First-principles data

| Crystal | Space group | System | Theory | Remark | Formation energy from the elements [eV/atom] |
|---|---|---|---|---|---|
| monoclinic ZrSn$_{2}$S$_{2}$Se$_{4}$ | Cm | two-dimensional crystal, 1L | LDA | doubtful: it includes the strain energy of another functional's geometry | -0.67 |